First-principles data

- indium gallium zinc oxide [#10], Zn self-interstitial (Zn_i), Ga and Zn ordered in rows, charge +2, on the In site with 6 O at 2.17 to 2.23 Å, atom: In with 4 O at 2.05 to 2.12 Å, 3 Zn at 2.47 to 2.95 Å and 1 Ga at 2.95 Å, part of the defect: r2SCAN ΔSCF (remark: such values missed their lab check, which had only other elements; metastable, as the same atoms form a lower defect) core-level In 3d binding-energy shift (relative to the mean over In's sites in the perfect crystal) 1.23 eV, initial-state part of the In 3d shift (relative to the mean over In's sites in the perfect crystal) 1.48 eV, final-state (screening) part of the In 3d shift (relative to the mean over In's sites in the perfect crystal) -0.25 eV
- amorphous In-Ga-Zn oxide (In:Ga:Zn = 4:2:3), In atom (with a share of the trapped electrons; neighbours O at 2.12, 2.16, 2.18 and 2.20 Å; nearest metal In at 3.09 Å; 2.07 Å from the defect) at an O vacancy (charge 0; the missing O was bonded to 3 In and 1 Zn; nearest metals In at 1.7 Å, In at 2.1 Å, Zn at 2.4 Å, In at 2.7 Å and Zn at 3.1 Å): HSE06 ΔSCF on r2SCAN geometries (remark: not checked against measurements; a learned potential made the glass; it may ionize in a larger cell) core-level In 3d binding-energy shift (relative to its element's mean in the defect-free film) -0.83 eV